DFT results

DFT-PBEsol gives Zr4Te5S (space group C2/m) (remark: doubtful) a density of states within about 0.2 eV of the Fermi level of 0.355 states/eV per atom.
WC gives Lu2Cr2C3 (space group C2/m) (remark: doubtful: the average over energy may be far from the value at the Fermi level itself, and can even change the other way) a density of states within about 0.2 eV of the Fermi level of 0.607 states/eV per atom.
r2SCAN+rVV10 predicts that niobium molybdenum telluride (NbMoTe<sub>4</sub>) (space group No. 38) has a density of states within about 0.2 eV of the Fermi level of 0.542 states/eV per atom.
DFT-HSE06 predicts that palladium germanide (Pd<sub>2</sub>Ge<sub>3</sub>) (space group No. 194) has a density of states within about 0.2 eV of the Fermi level of 0.283 states/eV per atom.
DFT-PBEsol predicts that Nb<sub>5</sub>Ag<sub>3</sub> intermetallic (space group No. 35) (on the lattice of W5Ag3) has a density of states within about 0.2 eV of the Fermi level of 0.756 states/eV per atom.
DFT-r2SCAN gives Cr<sub>6</sub>IrRh intermetallic (space group No. 200) a density of states within about 0.2 eV of the Fermi level of 1.415 states/eV per atom.
DFT (LDA) gives silver nickel vanadium sulfide (AgNi<sub>2</sub>VS<sub>4</sub>) (space group No. 111) (+1% biaxial strain in the (001) plane) (remark: doubtful: the smearing may have much effect on the result) a density of states within about 0.2 eV of the Fermi level of 1.169 states/eV per atom and a largest spin moment on one atom of 0.000 μB.
DFT-PBEsol gives platinum palladium silicide (PtPdSi<sub>2</sub>) (space group No. 11) (-3% biaxial strain in the (100) plane) a density of states within about 0.2 eV of the Fermi level of 0.248 states/eV per atom, an energy relative to the unstrained cell of 24.75 meV/atom and a mean in-plane stress, positive in tension of -8.764 GPa.
DFT-r2SCAN gives scandium zinc sulfide (Sc<sub>2</sub>ZnS) (space group No. 63) a density of states within about 0.2 eV of the Fermi level of 0.560 states/eV per atom.
optB88-vdW gives B19 WIr a density of states within about 0.2 eV of the Fermi level of 0.631 states/eV per atom and a mean Fermi velocity of 5.511 10⁵ m/s.
PBEsol+D3(BJ) predicts that ZnHg4Se2Te3 (space group C2/m) (on the lattice of CdHg4Se2Te3) has a density of states within about 0.2 eV of the Fermi level of 0.480 states/eV per atom.
GAM predicts that FeIr<sub>4</sub>In<sub>3</sub> intermetallic (space group No. 123) (remark: doubtful: it relaxed to a cell whose proportions differ from the given one's by over 8%) has a density of states within about 0.2 eV of the Fermi level of 0.577 states/eV per atom, a spin polarisation near the Fermi level of -43.65 % and a largest spin moment on one atom of 3.423 μB.
r2SCAN+D4 gives In3Ga2N4As (space group I-4m2) a density of states within about 0.2 eV of the Fermi level of 0.110 states/eV per atom.
SCAN predicts that InAl<sub>3</sub>N<sub>3</sub>Sb (space group No. 156) has a density of states within about 0.2 eV of the Fermi level of 0.126 states/eV per atom.
DFT-PBEsol gives rubidium osmium selenide (Rb<sub>3</sub>OsSe<sub>4</sub>) (space group No. 139) a density of states within about 0.2 eV of the Fermi level of 0.683 states/eV per atom, a spin polarisation near the Fermi level of 29.62 % and a largest spin moment on one atom of 0.660 μB.
DFT-r2SCAN gives Nb2Co (space group P-3m1) (-1% biaxial strain in the (0001) plane) a density of states within about 0.2 eV of the Fermi level of 0.753 states/eV per atom, a spin polarisation near the Fermi level of 30.62 % and a largest spin moment on one atom of 1.471 μB.
HSEsol predicts that SrPtGe2 (space group R-3m) has a density of states within about 0.2 eV of the Fermi level of 0.246 states/eV per atom and a mean Fermi velocity of 8.840 10⁵ m/s.
r2SCAN-L gives Mg4CuGa (space group I422) (+1.6% biaxial strain in the (110) plane) a density of states within about 0.2 eV of the Fermi level of 0.355 states/eV per atom.
DFT-PBEsol gives Ir4MgZnTi2 (space group I4/mmm) a density of states within about 0.2 eV of the Fermi level of 0.131 states/eV per atom.
vdW-DF-C09 gives MoPt<sub>3</sub>Cu<sub>2</sub> intermetallic (space group No. 123) (-0.5% biaxial strain in the (001) plane) a density of states within about 0.2 eV of the Fermi level of 0.592 states/eV per atom.
MVS predicts that Al<sub>5</sub>PAs<sub>4</sub> (space group No. 166) (+3.6% uniaxial strain along [0001], other dimensions held) has a density of states within about 0.2 eV of the Fermi level of 0.261 states/eV per atom.
DFT-HSE06 gives V<sub>3</sub>Pb intermetallic (space group No. 63) a density of states within about 0.2 eV of the Fermi level of 0.486 states/eV per atom, a shear modulus (Hill average) of 62.07 GPa, a Young's modulus (Hill average) of 160.8 GPa, a Poisson's ratio (Hill average) of 0.295, a longitudinal speed of sound in a polycrystal of 4.748 km/s and a transverse speed of sound in a polycrystal of 2.558 km/s.
DFT-HSE06 gives scandium phosphide (space group No. 194) (started as wurtzite) a density of states within about 0.2 eV of the Fermi level of 0.030 states/eV per atom.
DFT-r2SCAN gives magnesium tantalum oxide (MgTaO<sub>2</sub>) (space group No. 12) a density of states within about 0.2 eV of the Fermi level of 0.204 states/eV per atom and a mean Fermi velocity of 7.150 10⁵ m/s.